Computed values

Within MACE-MPA-0 (machine-learned potential), Pt5 Yb1 in P6/mmm (+2.4% uniaxial deformation along [0001]) is found to have a strain energy of 7.710 meV per atom and a uniaxial stress σ (positive in tension) of 5.561 GPa.
Within PET-OMat-S (machine-learned potential), Pt1 Rh6 in C2/m (+1.6% uniaxial deformation along [010]) is found to have a strain energy of 3.088 meV per atom and a uniaxial stress σ (positive in tension) of 4.330 GPa.
Within MACE-MPA-0 (machine-learned potential), Al1 Cr2 Mn3 in P4/mmm (biaxially strained by +1.5% in the (100) plane) is found to have a strain energy of 5.228 meV per atom and a mean biaxial stress (tension positive) of 4.629 GPa.
S2 Se4 W3 in P3m1 (+1% uniaxial deformation along [11$\bar{2}$0]) was studied in r2SCAN+rVV10, where its strain energy equals 1.229 meV per atom and its uniaxial stress σ (positive in tension) equals 1.958 GPa.
Within DFT-r2SCAN, Ca6 Mo1 O12 W1 in R$\bar{3}$ (+1% uniaxial deformation along [11$\bar{2}$0]) is found to have a strain energy of 0.620 meV per atom and a uniaxial stress σ (positive in tension) of 1.499 GPa.
Within rVV10, xenon in P6$_3$/mmc (biaxially strained by -2.4% in the (0001) plane) is found to have a strain energy of 3.459 meV per atom and a mean biaxial stress (tension positive) of -0.421 GPa.
Ta4CrW3N4 in I4mm (+3% biaxial strain in the (001) plane, other dimensions held) was studied in DFT-r2SCAN (remark: doubtful), where its strain energy equals 51.47 meV per atom.
Cu1 Ga1 Se4 Sn1 in I$\bar{4}$ (biaxially strained by +1% in the (001) plane) was studied in PET-OMat-S (machine-learned potential), where its strain energy equals 0.681 meV per atom and its mean biaxial stress (tension positive) equals 0.415 GPa.
Sc2VAsO8 in Amm2 (+1.5% biaxial strain in the (001) plane) was studied in PET-OMat-S (machine-learned potential), where its strain energy equals 3.034 meV per atom and its mean biaxial stress (tension positive) equals 2.409 GPa.
Al1 Ti1 Zn1 in P6$_3$/mmc (+1% uniaxial deformation along [1$\bar{1}$00]) was studied in MACE-MPA-0 (machine-learned potential), where its strain energy equals 1.023 meV per atom and its uniaxial stress σ (positive in tension) equals 2.105 GPa.
Within r2SCAN+D3(BJ), As4 Te3 in R$\bar{3}$m (biaxially strained by +1.2% in the (0001) plane) is found to have a strain energy of 2.278 meV per atom and a mean biaxial stress (tension positive) of 1.196 GPa.
Ca2 Ge1 S4 in P2$_1$/m (+1.2% uniaxial deformation along [001]) was studied in PET-MAD-S 1.6 (machine-learned potential), where its strain energy equals 0.769 meV per atom and its uniaxial stress σ (positive in tension) equals 0.868 GPa.
Cl5 Mo1 O1 Rb2 in I4mm (biaxially strained by +2% in the (110) plane) was studied in SevenNet-l3i5 (machine-learned potential), where its strain energy equals 1.074 meV per atom and its mean biaxial stress (tension positive) equals 0.277 GPa.
Within DFT-r2SCAN, As1 La2 N1 in P4/mmm (-1.2% uniaxial deformation along [110]) is found to have a strain energy of 2.006 meV per atom and a uniaxial stress σ (positive in tension) of -2.130 GPa.
Within r2SCAN+D3(BJ), WTi2S2Se4 in P3m1 (-3% biaxial strain in the (0001) plane) is found to have a strain energy of 27.29 meV per atom and a mean biaxial stress (tension positive) of -7.090 GPa.
Within MACE-MPA-0 (machine-learned potential), Al5 Ti1 W2 in P4/mmm (-0.5% uniaxial deformation along [110]) is found to have a strain energy of 0.302 meV per atom and a uniaxial stress σ (positive in tension) of -1.312 GPa.